Q: What does the relaxation of a second structure type (r2SCAN) give for cesium oxide (Cs$_2$O) (space group P4$_2$/mnm)?
A: The ΔE$_g$ (DFT, original structure → fluorite) is 1.71 eV and the (V$_{fluorite}$ − V$_{initial}$)/V$_{initial}$ is -12.3 %.

Q: What does the relaxation of a second structure type (r2SCAN) give for strontium bromide (SrBr$_2$) (space group P4$_2$/mnm)?
A: The ΔE$_g$ (DFT, original structure → fluorite) is -0.27 eV and the (V$_{fluorite}$ − V$_{initial}$)/V$_{initial}$ is -13.9 %.